reaction CH₃N(CH₃)CHO* + O* → CH₃N(CH₃)CO* + OH* on the Cu(111) surface
functional: harmonic transition-state theory on RPBE//rev-vdW-DF2
lg(k_f/s⁻¹) at 200 °C, site-normalised, unit coverages: 5.0
lg(k_f/s⁻¹) at 300 °C, site-normalised, unit coverages: 6.3
lg(k_f/s⁻¹) at 400 °C, site-normalised, unit coverages: 7.3
log10 k_b (s⁻¹ per site, unit coverages) at 300 °C: 5.4

rutile TiO2 with 2 Sc for Ti and 1 O vacancy in 8 formula units, lowest arrangement found, (110) film clamped to the lattice of IrO2, space group Imm2, the ideal rutile cell's axes a ≤ b, single domain at 0 K and fixed strain
functional: PBEsol
remark: the same calculation in r2SCAN+rVV10 missed its lab check; for one orientation of the dopants; undoped rutile TiO2 comes out much too soft
min. principal dielectric constant (static): 19.1
principal static dielectric constant ε_2 (ε_1 ≤ ε_2 ≤ ε_3): 41.9
maximum static dielectric eigenvalue ε_max: 61.3

a-InGaZnO₄ at a low density of 5.24 g/cm³, In atom (with a share of the trapped electrons; neighbours O at 2.10, 2.19, 2.34 and 2.63 Å; nearest metal Zn at 2.86 Å; 2.0 Å from the defect) at an O vacancy holding one H (charge -1; as H on metal; the missing O was bonded to 1 In, 2 Ga and 1 Zn; nearest metals Zn at 1.6 Å, In at 2.0 Å, Ga at 2.3 Å, In at 3.2 Å and Ga at 3.4 Å)
functional: HSE06 on r2SCAN geometries
remark: such values missed their lab check, which had only other elements; a learned potential made the glass; it may ionize in a larger cell; metals trap two of the electrons, and in HSE06 such forms are almost never as stable as charge +1; the sign means little, as η is near 1
C_Q(¹¹⁵In): -324 MHz
asymmetry parameter of the nuclear quadrupole interaction: 0.88

gas-phase dissociation Ga(NHMe)⁺ → Ga⁺ + NHMe
functional: ωB97M-V//ωB97X-D3(BJ)
remark: not checked against measurements
dissociation energy D_0: 1.42 eV

a-InZnO (In:Zn = 1:1), O atom (bonded to 1 In and 3 Zn; 3.93 Å from the defect) at an O vacancy holding two H (charge 0; as two H on metals; the missing O was bonded to 3 In and 1 Zn; nearest metals Zn at 1.9 Å, In at 2.1 Å, In at 2.2 Å, In at 2.7 Å and Zn at 3.2 Å)
functional: r²SCAN
remark: such values missed their lab check; a learned potential made the glass; the sign means little, as η is near 1
¹⁷O QCC (C_Q): 2.61 MHz
asymmetry parameter of the nuclear quadrupole interaction: 0.91

a-InGaO (In:Ga = 1:5), O atom (bonded to 2 In and 2 Ga; 3.15 Å from the defect) at an O vacancy holding one H (charge +1; as H on metal; the missing O was bonded to 3 Ga; nearest metals Ga at 1.8 Å, Ga at 2.2 Å, Ga at 2.3 Å, Ga at 2.8 Å and Ga at 3.4 Å)
functional: r²SCAN
remark: such values missed their lab check; a learned potential made the glass
¹⁷O QCC (C_Q): -2.04 MHz
asymmetry parameter of the nuclear quadrupole interaction: 0.38

single interstitial Ge atom in a-Al₂O₃, q = +4, midgap Fermi level, mean over the most stable site in each supercell
functional: HSE06 on r2SCAN geometries
remark: not checked against measurements; a learned potential made the glass
dissolution energy with respect to a free Ge atom: -0.99 eV

a-Al₂O₃ slab with 7.2 surface OH per nm², reaction O-H* + MoCp2H2 → O-MoH2(C5H5)* + CpH (MoCp2H2 = bis(cyclopentadienyl)dihydridomolybdenum), at a gas pressure of 10 Pa, in a 1.11 nm² simulation cell
functional: transition-state theory on rev-vdW-DF2//r2SCAN+rVV10
remark: this method missed its lab check on sticking probabilities; one patch of a glass that a learned potential made; the slab has a lower form
log₁₀ of the net reaction rate per surface site (s⁻¹) at 150 °C, side reactions ignored: -8.0
log₁₀ of the net reaction rate per surface site (s⁻¹) at 250 °C, side reactions ignored: -6.6
log₁₀ of the net reaction rate per surface site (s⁻¹) at 350 °C, side reactions ignored: -5.7
log₁₀ of the net reaction rate per surface site (s⁻¹) at 450 °C, side reactions ignored: -5.0

Si2N2O (space group Cmc21), Zn on Si's site, charge -1, spin 1/2, about C1 symmetry, nucleus: N with 2 Si at 1.65 to 1.67 Å and 1 Zn at 1.93 Å, 3.02 Å from the atom with the most spin
functional: HSE06
¹⁴N principal hyperfine coupling constant (smallest in magnitude): 9.18 MHz
principal component of A(¹⁴N) with the second-largest magnitude: 9.27 MHz
principal ¹⁴N hyperfine coupling constant of largest magnitude: 17.9 MHz
part of the ¹⁴N hyperfine constant a_iso due to core-electron spin polarization: -2.63 MHz

O₂ on Rh(111) in the presence of preadsorbed Cp (1.9 × 10¹⁴ cm⁻²), A = 1.57 nm²
functional: r2SCAN+rVV10//rev-vdW-DF2
remark: the same calculation in rev-vdW-DF2 missed its lab check on clean surfaces; the slab's lower magnetic state isn't used
adsorption energy ΔE_ads (exothermic negative): -1.95 eV

a-GaZnO (Ga:Zn = 5:1), Ga atom (bonded to 4 O; 3.76 Å from the defect) at interstitial H (charge +1; as a hydroxyl; nearest metals Ga at 2.4 Å, Zn at 2.4 Å, Ga at 2.6 Å, Ga at 3.1 Å and Ga at 3.2 Å)
functional: LAK on r2SCAN geometries
remark: such values missed their lab check; a learned potential made the glass
⁷¹Ga quadrupolar coupling constant C_Q: 22.4 MHz

a-SiO₂ slab with 4.1 surface OH per nm², tricarbonyl(1,3-cyclohexadiene)ruthenium adsorbed on a full inhibitor layer of (dimethylamino)trimethylsilane (bound by SiMe3(NMe2) + H* → SiC3H9* + C2H7N; 2.8 per nm²), at a gas pressure of 10 Pa, in a 1.45 nm² simulation cell
functional: transition-state theory on rev-vdW-DF2//r2SCAN+rVV10
remark: not checked against measurements; one patch of a glass that a learned potential made; the slab has a lower form; with estimated vibrations
log10(equilibrium coverage) of the molecularly adsorbed species at 250 °C, as a fraction of sites and with reactions neglected: -10.7

bare Mo(110), bis(ethylbenzene)molybdenum adsorbed on a full inhibitor layer of acetic acid (bound by AcOH → C2H3O* + O* + ½ H2; 3.9 per nm²), 1.54 nm² cell, gas at 10 Pa
functional: transition-state theory on r2SCAN+rVV10
remark: not checked against measurements; with estimated vibrations
log10(equilibrium coverage) of the molecularly adsorbed species at 250 °C, as a fraction of sites and with reactions neglected: -3.1

H-terminated Si(110) except at the reaction site, reaction SnH3* → SnH* + H2(g) (elimination from an adsorbed fragment; the group's H leaves with one of its own H atoms) at two bonded surface atoms (Si-SnH3 and Si-H), surface supercell of 1.25 nm²
functional: r2SCAN+rVV10
remark: not checked against measurements; the surface rearranged as it relaxed
energy change of reaction, final state = separated products: 0.58 eV
ΔE_rxn (adsorbed products, before desorption): 0.48 eV
product desorption energy: 0.10 eV

Co1 I2 (space group C2/m)
functional: rev-vdW-DF2
remark: open d shells are described poorly without a U
volume: 28 A^3/atom

hydroxylated monoclinic HfO₂ (-111) facet with 2.3 terminal OH and 2.3 μ-OH groups per nm², C atom (in C3H9Si; bonded to 3 H and Si; one of 3 alike) of the adsorbed product of the step O-H* + SiMe3(NMe2) → O-SiMe3* + HNMe2, coverage = 0.76/nm2
functional: r2SCAN+rVV10
remark: the product may have lower forms
d(C–H): 1.09 angstrom
d(C–Si): 1.86 angstrom
z coordinate relative to the highest non-hydrogen atom of the slab without adsorbate: 1.7 angstrom